First-principles data

* CuInP2S6-type monolayer of CuGaP2S6 in its polar form, dipole aligned upward, vertical external field D/ε0, field positive when up, atoms frozen: GGA-PBEsol (remark: not checked against measurements) α$_{zz}$/ε_0 (out-of-plane electronic polarizability per area, from the slope of potential step vs. field) 5.11 Å